formula	system	theory	remark	QCC C_Q for Zn-67 [MHz]
low-density a-InGaZnO4 (ρ = 5.24 g/cm³)	Zn atom (bonded to 4 O; 2.44 Å from the defect) at interstitial H (charge -1; as H on metal; nearest metals Ga at 1.6 Å, Zn at 2.4 Å, Zn at 2.4 Å, Zn at 2.8 Å and In at 3.0 Å)	HSE06 on r²SCAN geometries	such values missed their lab check; a learned potential made the glass; usually not the lowest form at this charge	-15.9